First-principles data

BHBr₂* on Mo(321); detailed balance with unit sticking on rev-vdW-DF2 (remark: this method missed its lab check on binding energies); log10(k_des/s⁻¹) at 200 °C: -13.1; log10(k_des/s⁻¹) at 300 °C: -7.9; log10(k_des/s⁻¹) at 400 °C: -4.3
AsH₃ on β-Si₃N₄(0001) with surface coverages of 6.0 OH/nm² and 6.0 NH/nm², associative (non-dissociative) adsorption at 0.67 nm⁻²; HSE06-D3//r2SCAN+rVV10 (remark: not checked against measurements; the surface is metastable, as it has a lower form); E_slab+ads − E_slab − E_ads,free: -0.38 eV
reaction Ru(PhEt)(chd)* → Ru(chd)* + PhEt* on Ru(0001) precovered with 0.6 PhEt per nm², 1.59 nm² cell, PhEt: ethylbenzene, chd: 1,3-cyclohexadiene; harmonic transition-state theory on r2SCAN+rVV10//rev-vdW-DF2 (remark: the same calculation in rev-vdW-DF2 missed its lab check on clean surfaces' barriers; DFT didn't follow the whole path; may be too fast, as any rise to the separated fragments isn't counted); log10(k1/s⁻¹), forward step, T = 200 °C: 2.6; log10(k1/s⁻¹), forward step, T = 300 °C: 4.4; log10(k1/s⁻¹), forward step, T = 400 °C: 5.6
α-quartz SiO₂(0001) slab at a geminal hydroxyl coverage of 9.7 OH/nm², etch step (*O)SiF3 + HCl(g) + H2O(g) → *OH + H2O(g) + SiClF3(g) (HCl breaking the last Si-O back bond, with H2O as the proton's relay; once the site has reacted with 1 HF), 1.44 nm² slab model; HSE06-D3(BJ)//r2SCAN+rVV10 (remark: not checked against measurements; a better way to the gas may need less); ΔE_des for removal of both gas-phase products: 1.33 eV
HfO₂ (polar orthorhombic Pca2₁) doped with Y on 12.5% of the cation sublattice and charge-balanced by vacancies on 3.12% of O sites, (001) epitaxial film, 0% biaxial strain, alloy modeled by one Hf₂₈Y₄O₆₂ SQS; r2SCAN+rVV10 (remark: not checked against measurements); computed bandgap (counting any defect levels): 4.3 eV
SiF₄ + H → SiF₃ + HF abstraction transition state in the gas phase, along the doublet reaction coordinate; ωB97X-D3(BJ); interatomic distance R(Si-F) of the cleaving bond: 2.01 angstrom; Mayer bond order of the breaking Si–F bond: 0.46; distance between the H and F atoms of the bond being made: 1.17 angstrom; Mayer bond order of the incipient H···F bond: 0.47
amorphous In-Ga-Zn oxide (In:Ga:Zn = 1:3:2), Ga atom (bonded to 4 O; 3.58 Å from the defect) at interstitial H (charge +1; as a hydroxyl; nearest metals Ga at 2.5 Å, Zn at 2.7 Å, In at 2.8 Å, Ga at 3.4 Å and Ga at 3.4 Å); r2SCAN (remark: such values missed their lab check; a learned potential made the glass); gallium-71 quadrupolar coupling C_Q: 20.6 MHz; EFG asymmetry parameter η: 0.42
reaction SnOF(g) + e⁻ → SnO(g) + F⁻(g); B2GP-PLYP-D3(BJ)//ωB97X-D3(BJ) (remark: not checked against measurements); thermochemical threshold at 0 K: -0.61 eV
argutite (germania), point defect Bᵢ, chemical potentials referenced to the elemental phases; HSE06 (remark: a lower state may be missing; not checked against measurements); ΔHf (EF = E_VBM + Eg/2): -1.56 eV; favoured charge state with the Fermi energy at the middle of the band gap: 3 e; defect formation energy of the +3 charge state for EF at the valence band edge: -7.27 eV; defect formation energy of the +1 charge state for EF at the valence band edge: -0.61 eV
gas-phase dissociative ionization e⁻ + InMeCl2 → InMeCl + Cl⁺ + 2 e⁻; CCSD(T)//ωB97X-D3(BJ) (remark: not checked against measurements); thermochemical threshold at 0 K: 16.84 eV
gaseous InMeF, name: fluoro(methyl)indium; binary-encounter-Bethe (BEB) theory on Hartree-Fock orbitals with an ωB97M-V threshold (remark: not checked against measurements); electron-impact TICS at 10 eV: 0.229 Å²; electron-impact TICS at 12 eV: 0.540 Å²; electron-impact TICS at 15 eV: 1.09 Å²; electron-impact TICS at 20 eV: 2.61 Å²; electron-impact TICS at 30 eV: 4.80 Å²; electron-impact TICS at 50 eV: 6.99 Å²
(2×1) phase of Cl-covered Si(001), reaction Si2H6(g) + Cl* → SiH3* + SiH3Cl(g) (exchange with a surface group; the two bonds swap partners) at a surface Ge atom next to Si, lateral cell area of 2.36 nm²; r2SCAN+rVV10 (remark: not checked against measurements); energy barrier measured from the adsorbed state: 2.12 eV; ETS − E(separated reactants): 1.89 eV; reverse barrier from the adsorbed products: 2.45 eV
dissociative ionization of gas-phase ZnFI by electron impact to give ZnI⁺ + F + 2e⁻; r2SCAN-D4//ωB97X-D3(BJ) (remark: not checked against measurements); thermochemical threshold at 0 K: 13.55 eV
(1̄11) facet of monoclinic HfO₂ hydroxylated to 2.3 terminal and 2.3 bridging OH sites per nm², band of the bend of OH bonded to Hf (mixed with the torsion of OH bonded to Hf; 2 modes per cell) at the reacting site before the step Mo(CO)6 → Mo(CO)5* + CO, A_cell = 1.3 nm²; r2SCAN+rVV10 (remark: less sure, as it couples to atoms that were held); relative contribution of the named vibration to the band: 77 %
Al/V co-doped tetragonal ZrO₂ (P42/nmc) with 6.25% Al and 6.25% V on the cation sites, σ = 0, single SQS configuration, Zr₂₈Al₂V₂O₆₄; r2SCAN+rVV10 (remark: not checked against measurements; the tetragonal cell is distorted, and is tetragonal only on average); ε∞ (mean): 5.04
amorphous HfSiO4, reaction Si-O + H2 → Si-H + H-O of one molecule with one Si-O bond, at one 1.62 Å bond picked for a low transition state, with the attacked Si bonded to 4 O, and the leaving O to 1 Si and 2 Hf at angles of 98° and 155° to the bond; transition-state theory on r2SCAN+rVV10 (remark: not checked against measurements; a learned potential made the glass; other bonds change too; the attacked bond doesn't fully break; no tunnelling or back reaction); base-10 logarithm of the ZPE-inclusive rate prefactor in s⁻¹ at 25 °C: 13.0; base-10 logarithm of the ZPE-inclusive rate prefactor in s⁻¹ at 400 °C: 12.6; base-10 logarithm of the ZPE-inclusive rate prefactor in s⁻¹ at 900 °C: 12.4